Formula; System; Functional; Remark; Fermi-referenced Mo 3d5/2 XPS binding energy calibrated to a single measured peak [eV]; ΔBE(Mo 3d5/2) vs. the substrate peak [eV]
adsorbate-free Mo(110); "surface Mo atom (bonded to H and 10 Mo; level with the adsorbate-free surface's top heavy atom; one of 3 alike) beside the adsorbed product of the step NH2* → NH* + H* (earlier: NH2 is adsorbed alone), surface concentration Γ = 0.89 nm⁻²"; PBEsol ΔSCF on r²SCAN+rVV10 geometries; the product may have lower forms; 227.72; -0.18